Within PBE, TlCuZrSe3 (Cmcm) is found to have a formation energy of -0.88 eV per atom. Within r2SCAN, tetragonal Mn3P (I-4, tetragonal) is found to have a largest atomic moment of 3.55 μB, a magnetisation of 0.00 T, a size of the spin polarisation at Fermi level of 0.0 % and a lead of parallel spins over the best other order of -45 meV per magnetic atom. tetragonal YbCuAs2 (P4/nmm, tetragonal) was studied in r2SCAN, where its density equals 8.68 g/cm³, its energy above competing phases equals -23 meV/atom, its cohesive energy equals 3.70 eV/atom and its states at Fermi level equals 0.75 per eV per atom. Within RPBE, hexagonal Zr2Ni3Si (P63/mmc, hexagonal) (compare: mixture) is found to have a volume in RPBE of 14.60 Å³ per atom and a formation energy in RPBE of -0.623 eV per atom.